Computed values

Crystal, Space group, Method, N(E) within ~0.2 eV of E_F [states/eV per atom], Isotropic shear modulus μ (Hill approximation) [GPa], Hill-averaged Young's modulus [GPa], Elastic stiffness c11 [GPa], Elastic stiffness c12 [GPa], Elastic stiffness c13 [GPa]
ordered SnCd0.5Zn0.5O2, P4/mmm, DFT (PBEsol), 0.177, 34.87, 95.71, 181.1, 94.45, 96.13